r2SCAN+U run on triclinic Pb₂Mn₂CrO₉ (space group P-1, no. 2) finished: distance between the nearest chromium and oxygen atoms = 1.62 Å, distance between the nearest manganese and oxygen atoms = 1.84 Å, distance between the nearest lead and oxygen atoms = 2.32 Å
r2SCAN+rVV10 run on monoclinic Cs₆AlAs₃ (space group P2₁/m, no. 11) finished: distance between the nearest aluminum and arsenic atoms = 2.42 Å, distance between the nearest cesium and arsenic atoms = 3.61 Å, shortest Cs–Cs bond length = 3.61 Å
r2SCAN+rVV10 run on Zn2SnSb2 (space group I4cm) finished: distance between the nearest zinc and antimony atoms = 2.60 Å, distance between the nearest tin and antimony atoms = 3.16 Å
r2SCAN+U+rVV10 run on orthorhombic CuSO₄ (cupric sulfate) (space group Pban, no. 50) finished: distance between the nearest sulfur and oxygen atoms = 1.48 Å, distance between the nearest copper and oxygen atoms = 1.96 Å